DFT results

* antifluorite Li2Se, biaxial ε∥ = +1%, (001) plane: DFT-PBEsol CBM effective mass 0.38 m0
* TiSiC2 in P3m1: DFT-r2SCAN (remark: doubtful) CBM effective mass 0.30 m0
* wurtzite AlN: RPBE+D3(BJ) CBM effective mass 0.44 m0
* Ca2PI in R-3m, -2.4% biaxial strain in the (11-20) plane: DFT-PBEsol (remark: doubtful) CBM effective mass 0.41 m0
* ordered AlP0.5As0.5 in P-4m2, biaxial ε∥ = -1%, (001) plane: PBE+D3(BJ) CBM effective mass 0.30 m0
* rock salt SrO: GLLB-SC CBM effective mass 0.58 m0 [experiment: electron mass = 0.77 m_e (polaron, Hall mobility)]
* hexagonal La2O2S, biaxial ε∥ = +2.4%, (0001) plane: DFT (LDA) CBM effective mass 0.98 m0
* ordered Cd0.5Zn0.5S0.5Se0.5 in R3m: DFT (LDA) CBM effective mass 0.09 m0
* ordered Sc0.5In0.5N in R3m: r²SCAN+rVV10 CBM effective mass 0.21 m0
* B3N2P in I-4m2: DFT-PBEsol CBM effective mass 0.41 m0
* ordered Mg0.75Cd0.25Se in P-43m: mBJ CBM effective mass 0.25 m0
* CaZn2P2 in P-3m1: DFT-r2SCAN CBM effective mass 0.33 m0
* Ga2AlP3 in I-4m2: MS2 (remark: doubtful) CBM effective mass 0.35 m0
* zinc-blende BP in F-43m: PBEsol+D3(BJ) CBM effective mass 0.31 m0 [experiment: electron mass = 0.67 m_e (zincblende, 300 K)]
* InBPSb in P3m1: rSCAN CBM effective mass 0.27 m0
* Sn3SiC4 in P-43m: WC CBM effective mass 1.56 m0